First-principles data

r2SCAN predicts that hcp Ru(0001) roughened by a two-layer-high mound of about one monolayer of its own atoms (slab supercell with a 101 Å² surface area per side) (remark: not checked against measurements) has a k∥-conserving fraction of electron reflection of 0.16 and a fraction of electrons undergoing interband reflection of 0.65.

r2SCAN predicts that the fcc Cu(100) surface with an added Cu layer whose lattice sites are randomly filled to a coverage of 0.75 ML (average of 2 samples, 102 Å² surface supercell) (remark: not checked against measurements) has a k∥-conserving fraction of electron reflection of 0.55 and a fraction of electrons undergoing interband reflection of 0.00.

r2SCAN predicts that the Al termination of CsCl-type NiAl(100) with atomic O adsorbed at a coverage of one atom per cell (slab supercell with a 131 Å² surface area per side) (remark: not checked against measurements) has a k∥-conserving fraction of electron reflection of 0.80 and a fraction of electrons undergoing interband reflection of 0.03.

r2SCAN predicts that fcc Ir(111) with 7.8 H atoms per nm², deposited at random and annealed (mean of 2 samples, 102 Å² surface cell) (remark: not checked against measurements) has a k∥-conserving fraction of electron reflection of 0.51 and a fraction of electrons undergoing interband reflection of 0.50.